Calculated properties

AgScSe2 in I-42d / PBEsol / conduction-band effective mass 0.95 m₀
cubic Ca3SiO5 in P-43m, cubic / TASK / conduction-band effective mass 0.53 m₀